RPBE + transition-state theory with a kT/h prefactor run on N DB with two Si back bonds and one Ga back bond near the Si3N4/Al0.25Ga0.75N interfaces on the polar faces, 1.5 Å into the amorphous Si3N4 from interface 1, the metal face, (0001), of Al0.25Ga0.75N against Si3N4, total charge 0, reaction: N• + H2 → N-H + H (remark: one path at one site in one model; the released atom ends up bonded, not free; more than one step, with one saddle converged; not checked against measurements) finished: log10 k_−1 (k_−1 in s⁻¹, reverse step, ZPE-corrected) at 125 °C = -11.9, log10 k_−1 (k_−1 in s⁻¹, reverse step, ZPE-corrected) at 400 °C = -1.5
DFT-PBEsol run on hexagonal wurtzite AlN with a cation-site Zn fraction of 8.33% and an anion-site O fraction of 8.33%, unstressed, one Al44Zn4N44O4 SQS, +P to −P along the lowest unconstrained path located, 48 f.u. switched (remark: not checked against measurements) finished: ferroelectric switching energy barrier = 86.9 meV per formula unit